First-principles data

With r2SCAN+rVV10, we obtain for Cl/Si(100), coverage 6.8 Cl nm⁻², adsorbed on the clean p(2×2) buckled-dimer reconstruction (lateral cell area of 1.18 nm²) (remark: from a provisional projection) a mean ICOHP of the intact back bonds to Si before the modification (surface Si bonded to 1 Cl of the added atoms) of -5.59 eV and a mean ICOHP of the intact back bonds to Si after the modification (surface Si bonded to 1 Cl of the added atoms) of -5.29 eV.